First-principles data

We ran DFT (LDA) on CdSiN2 (P3m1, no. 156) (on the lattice of ZnSiN2) and found that its calculated VBM–CBM gap is 0.3 eV. We ran HSE06@PBE on GaAl2Sb3 (P3m1, no. 156) (at 4 GPa) and found that its calculated VBM–CBM gap is 1.4 eV. When ScInO3 (R-3, no. 148) (+1% biaxial strain in the (0001) plane, other dimensions held) is calculated with DFT-HSE06, the calculated VBM–CBM gap is 4.4 eV. We ran DFT (LDA) on BiSbSeTe2 (P21/m, no. 11) (+1.2% uniaxial strain along [100]) and found that its calculated VBM–CBM gap is 0.0 eV. We ran rVV10 on Cs2SnBr6 (Fm-3m, no. 225) and found that its calculated VBM–CBM gap is 0.8 eV. We ran DFT-r2SCAN on NbMoSe2Te2 (P-6m2) (at 3 GPa) and found that its calculated VBM–CBM gap is 0.0 eV. We ran DFT (LDA) on TaW3Mo3 (Cm, no. 8) (+1% biaxial strain in the (001) plane, other dimensions held) and found that its calculated VBM–CBM gap is 0.0 eV. When Zn2SSe (P3m1, no. 156) (+2.25% biaxial strain in the (0001) plane, other dimensions held) is calculated with HSE06@PBE, the calculated VBM–CBM gap is 2.4 eV. In the lab, unstrained SnO2 (P42/mnm) shows a band gap of 3.5 eV (approximate). We ran HSE06@PBE on cassiterite (SnO2) (+1% biaxial strain in the (001) plane) and found that its calculated VBM–CBM gap is 2.6 eV. As measured, GeO2 (P3221) has a band gap of 6.6 eV (hexagonal, quartz type). When alpha-quartz GeO2 is calculated with GLLB-SC, the calculated VBM–CBM gap is 6.3 eV. Experimentally, Cr2O3 (R-3c) has a band gap of 3.4 eV. When alpha-Cr2O3 is calculated with DFT-PBEsol, the calculated VBM–CBM gap is 1.4 eV. We ran HSE06@PBE on GaAlSb2 (P-4m2) (-2% biaxial strain in the (001) plane) and found that its calculated VBM–CBM gap is 0.9 eV.